Calculated properties

According to optB88-vdW//rev-vdW-DF2, MoOI₃ on Si-precovered Mo(110) (14.3 Si/nm²) (1.12 nm² cell) (remark: the same calculation in rev-vdW-DF2 missed its lab check on clean surfaces) has a binding energy to the surface (negative if bound) of -3.09 eV.
At the r2SCAN+rVV10 level, an O atom (in C8H8O2Ru; bonded to C; accepting an H bond from O; one of 2 alike) of the adsorbed product of the step Ru(chd)(CO)3 → Ru(chd)(CO)2* + CO (chd = 1,3-cyclohexadiene) on SiO₂(101) (α-cristobalite, single SiOH: 4.9 nm⁻²) (coverage 0.61 per nm²) (remark: the product may have lower forms) shows a length of the O–C bond of 1.16 Å, a H···acceptor distance of the hydrogen bond accepted from O of 2.11 Å and a height relative to the topmost heavy atom of the surface before adsorption of 0.9 Å.
At the CCSD(T)//ωB97X-D3(BJ) level, the dissociation of CrO₂Cl(NH₂) into CrO₂(NH₂) and Cl in the gas phase (remark: not checked against measurements; some of this molecule's thresholds have a large triples correction; spin-contaminated) shows a bond dissociation energy (BDE) at 0 K of 3.40 eV.
At the PBEsol on r2SCAN+rVV10 geometries level, a (100) TiO₂/SiO₂ SL (anatase) (1 and 1 cation planes in turn, stress-free, space group P21/m, the ideal anatase cell's axes) (remark: not checked against measurements) shows an average BEC of Si along a of 3.91 e, a mean Born effective charge Z*bb of Si of 3.86 e, an average c-axis Born charge of silicon of 4.46 e, an average BEC of Ti along a of 5.36 e, a mean Born effective charge Z*bb of Ti of 5.86 e and an average c-axis Born charge of titanium of 3.93 e.
At the rev-vdW-DF2 level, CH₂CCH₂ adsorbed on Ni-terminated δ-Ni₂Si(100) (axes b < a < c) shows a shortest C-Ni distance (adsorbate C, surface Ni) of 2.00 Å, a longest intra-adsorbate C-H bond length of 1.10 Å and a largest C-C bond length inside the adsorbate of 1.40 Å.
According to CCSD(T)//ωB97X-D3(BJ), the electron-induced loss of a singly charged fluorine cation from gas-phase GaFBr leaving neutral GaBr and 2 free electrons (remark: not checked against measurements) has a thermodynamic threshold energy at 0 K of 20.46 eV.
According to DFT (r2SCAN), an O atom (bonded to 2 In, 1 Ga and 1 Zn; 3.95 Å from the defect) at interstitial H (charge -1; as a hydroxyl; nearest metals Zn at 2.3 Å, Ga at 2.4 Å, Zn at 2.9 Å, In at 2.9 Å and Ga at 3.0 Å) in amorphous mixed oxide of indium, gallium and zinc in the atomic proportions 1:2:1 (remark: such values missed their lab check; a learned potential made the glass; metals trap two of the electrons, and in HSE06 such forms are almost never as stable as charge +1; includes a lasting rearrangement of the glass) has a nuclear quadrupole coupling constant C_Q of ¹⁷O of 3.42 MHz and a quadrupole asymmetry parameter η of 0.89.
At the LAK + Boltzmann transport with a constant relaxation time level, OsSiTi (space group Ima2) (r2SCAN structure, axes c < a < b) (remark: the same calculation in r2SCAN missed its lab check on Hall coefficients for a constant mean free path; a component's sign depends on the scattering that is assumed; so anisotropic that a polycrystal's value can lie far from the mean) shows a 295 K ordinary Hall coeff. (low field, B along a, − for electrons, + for holes) of -4.27 ×10⁻¹⁰ m³/C, an ordinary low-field Hall coefficient RH for B ∥ b at 295 K (negative for electrons) of 5.33 ×10⁻¹⁰ m³/C, an ordinary part of the weak-field Hall coefficient at 295 K for H//c (RH < 0 if electron-like) of -1.88 ×10⁻¹⁰ m³/C and an ordinary ⟨RH⟩ (295 K, B → 0, orientation average) of -0.272 ×10⁻¹⁰ m³/C.